First-principles data

Cl substituting for Mo at the coincidence interface of tetragonal MoSi2(110) with N-terminated wurtzite AlN(000-1), one solute atom per 0.71 nm², matched at 4:9 surface cells, rotated by 0.1°, AlN strained by -2.8% and -3.1%
functional: r2SCAN meta-GGA
remark: not checked against measurements; an idealized interface, with no sites tried inside the AlN; the conductor would break within itself first; the fracture surfaces are metastable; includes a transfer of charge that parted faces wouldn't have
energy change on moving a substitutional solute atom from bulk MoSi2 to the AlN fracture surface: -7.73 eV

CaCu4In (space group F-43m)
functional: PBEsol + Boltzmann transport
remark: the same calculation in r2SCAN missed its lab check
intrinsic (phonon-limited) resistivity ρ at 295 K: 13.3 μΩ cm
intrinsic (phonon-limited) resistivity ρ at 373 K: 17.0 μΩ cm
intrinsic (phonon-limited) resistivity ρ at 673 K: 31.3 μΩ cm

polar orthorhombic (Pca21) Hf0.5Zr0.5O2 with Al on 6.25% of the cation sites and compensating vacancies on 1.56% of the O sites, stress-free, one quasi-random Hf15Zr15Al2O63 cell, single domain, axis 1 the long one and 3 along the polarization as counted from fluorite
functional: r²SCAN+rVV10
remark: not checked against measurements
C11: 329 GPa
C22: 392 GPa
C33: 398 GPa
C23: 132 GPa
C13: 99 GPa
C12: 130 GPa

Al/Sc-terminated Al3Sc(111) with one Sc atom 2.6 Å below the surface replaced by Cu
functional: r²SCAN+rVV10 on rescaled rev-vdW-DF2 geometries
remark: the same calculation in rev-vdW-DF2 missed its lab check on pure metals
ΔE_sub (Cu from Cu(s), Sc to Sc(s)): 2.31 eV
E_seg (vs. equivalent site 4.9 Å deep, negative when this site is preferred): -0.49 eV